DFT results

Formula, Symmetry, Case, Functional, "Mean change in bond length after relaxation, relative to the as-cut structure [%]", Largest center-to-center distance between atoms across the nanowire [Å]
Mo3Al, #223, "suspended 0.64 nm diameter [110]-oriented nanowire, 15 atoms per repeat, as Al4Mo11", r2SCAN, -2.7, 5.2